{"formula": "SrY2Se2S2", "sg": "P2", "case": "2 + 2 superlattice", "xc": "DFT (r2SCAN)", "V/N [A^3/atom]": 28.8}
{"formula": "ZrTiPd4", "sg": "#65", "xc": "MACE-MPA-0 (machine-learned potential)", "bulk modulus B [GPa]": 146}
{"formula": "TlRbLi2TeSe", "sg": "Pmm2", "case": "3 + 3 superlattice", "xc": "r2SCAN-L", "calculated E_gap [eV]": 1.64}
{"formula": "LuHfMnNi2", "sg": "#59", "case": "2/2 SL", "xc": "PET-OMat-S (machine-learned potential)", "bulk modulus B [GPa]": 102}
{"formula": "Hf2Pd2Ni2ZnGa", "sg": "P-4m2", "case": "1 + 1 superlattice", "xc": "DFT-PBEsol", "formation energy from the elements [eV atom⁻¹]": -0.59}
{"formula": "ZnSiP2 (zinc silicon diphosphide)", "sg": "#160", "lab value": "ZnSiP2 (chalcopyrite, I-42d): band gap 2.07 eV (298 K, pseudodirect, possibly indirect)", "xc": "DFT-PBEsol", "calculated E_gap [eV]": 0.00}
{"formula": "ZnSiSbAs", "sg": "#24", "case": "1/1 SL", "xc": "PET-OMat-S (machine-learned potential)", "bulk modulus B [GPa]": 56}
{"formula": "Tb2CuInC", "sg": "#123", "xc": "hybrid DFT (HSE06)", "net magnetic moment μ [Bohr magnetons per atom]": 2.54}